First-principles data

derived from DFT (r2SCAN) predicts that Cs5Li3Al6TiF30 (Cm) has an E_g (r2SCAN starting point of G0W0) of 1.57 eV. DFT-r2SCAN predicts that tetragonal Ba3IrO5 (barium iridium oxide) (P4212, tetragonal) has a maximum local magnetic moment of 1.14 μB, a saturation magnetization of 0.00 T and an energy advantage of parallel spin alignment over the best alternative arrangement of -1 meV per magnetic atom. r2SCANh gives tetragonal copper aluminate (I41/amd, tetragonal) a computed energy gap of 2.10 eV. r2SCAN+rVV10 predicts that NbSiSe3 (R-3) has a magnetization M of 0.00 μ_B/atom. DFT-r2SCAN gives monoclinic Ag2SiO5 (P2, monoclinic) (remark: the magnetic order is undecided) a maximum local magnetic moment of 0.57 μB, a saturation magnetization of 0.02 T and a spin polarization ratio at the Fermi energy (absolute value) of 10 %. r2SCAN+rVV10 gives trigonal Cu3WSe5 (copper tungsten selenide) (P3, trigonal) a mass density of 7.00 g/cc, an energy above the lowest-energy combination of other phases of 31 meV per atom, a cohesive energy of the solid of 4.11 eV/atom and a density of states at the Fermi energy of 0.55 per eV per atom. DFT-r2SCAN predicts that hexagonal Ti2Fe2GaC3 (titanium iron gallium carbide) (P63/mmc, hexagonal) has a computed energy gap of 0.00 eV. DFT-r2SCAN predicts that tetragonal Mn4RhSiB2 (I4/mcm, tetragonal) has a maximum local magnetic moment of 3.04 μB, a saturation magnetization of 0.00 T, a spin polarization ratio at the Fermi energy (absolute value) of 0.00 % and an energy advantage of parallel spin alignment over the best alternative arrangement of -14 meV per magnetic atom. a learned potential (on structures that it relaxed and DFT didn't) gives MgCd2FeSn2O8 (P2221) (ion: Mg, by: vacancy, directions: 1) a MLIP migration energy for vacancy-mediated Mg diffusion along the most favorable pathway of 3.75 eV. r2SCAN+rVV10 gives tetragonal intermetallic Cs2SrAu2Bi2 (I41/amd, tetragonal) a computed energy gap of 0.00 eV. DFT-r2SCAN predicts that hexagonal V12Mo3C14 (vanadium molybdenum carbide) (P63/mcm, hexagonal) has a mass density of 6.38 g/cc, a cohesive energy of the solid of 6.70 eV/atom and a density of states at the Fermi energy of 0.344 per eV per atom. DFT-r2SCAN predicts that monoclinic intermetallic BaLa5Ir3 (P21/m, monoclinic) (remark: the magnetic order is undecided) has a maximum local magnetic moment of 0.13 μB, a saturation magnetization of 0.01 T and a spin polarization ratio at the Fermi energy (absolute value) of 9 %.